Q: What does HSE06 hybrid DFT give for Sc2CoSiGe in C2/m?
A: The mean density of states in a window of roughly ±0.2 eV centred on E_F is 0.424 states/eV per atom.

Q: What does MS-B86bl give for ZrPtAl in P-62m (-3% uniaxial strain along [1-100]) (remark: doubtful: the average over energy may be far from the value at the Fermi level itself, and can even change the other way)?
A: The mean density of states in a window of roughly ±0.2 eV centred on E_F is 0.654 states/eV per atom.

Task: estimate the SCAN result for Nb3Si2 in P4/mbm (external pressure of 10 GPa) (remark: doubtful: the average over energy may be far from the value at the Fermi level itself, and can even change the other way).
Answer: mean density of states in a window of roughly ±0.2 eV centred on E_F 0.614 states/eV per atom

Task: estimate the HSE06 hybrid DFT result for Mo5NbTi in Fmm2.
Answer: mean density of states in a window of roughly ±0.2 eV centred on E_F 0.615 states/eV per atom